DFT results

According to PW91, Al5Co2Ru3 (P2/m, monoclinic) (+0.5% axial strain in the [100] direction) has a density of states within about 0.2 eV of the Fermi level of 0.628 states/eV per atom.

At the DFT (LDA) level, HfZr4CN4 (R-3m) (+3% biaxial strain in the (11-20) plane) shows a density of states within about 0.2 eV of the Fermi level of 0.303 states/eV per atom, an energy relative to the unstrained cell of 33.75 meV/atom and a mean in-plane stress, positive in tension of 15.06 GPa.

At the DFT-PBE level, Si2CGe (Pmm2) shows a density of states within about 0.2 eV of the Fermi level of 0.129 states/eV per atom.

According to DFT (LDA), ScVGe4 (F222) (+0.5% biaxial strain in the (010) plane) has a density of states within about 0.2 eV of the Fermi level of 0.464 states/eV per atom.

At the DFT-PBEsol level, Hg2MgO4Pb (Pmmm, orthorhombic) (pressurized to 3 GPa) (remark: doubtful) shows a density of states within about 0.2 eV of the Fermi level of 0.116 states/eV per atom.

At the rSCAN level, B2NbTa (R-3m, rhombohedral) (keeping the TaWB2 lattice) shows a density of states within about 0.2 eV of the Fermi level of 0.173 states/eV per atom and a mean Fermi velocity of 6.477 10⁵ m/s.

According to RPBE, Mo (P63/mmc) has a density of states within about 0.2 eV of the Fermi level of 1.344 states/eV per atom and a mean Fermi velocity of 4.987 10⁵ m/s.

According to PW91, FeNiPt (P3m1, trigonal) (-2% isotropic strain within the (0001) plane) has a density of states within about 0.2 eV of the Fermi level of 0.866 states/eV per atom, a mean Fermi velocity of 3.980 10⁵ m/s, a spin polarisation near the Fermi level of -57.55 %, a largest spin moment on one atom of 2.752 μB, an energy relative to the unstrained cell of 14.80 meV/atom and a mean in-plane stress, positive in tension of -9.274 GPa.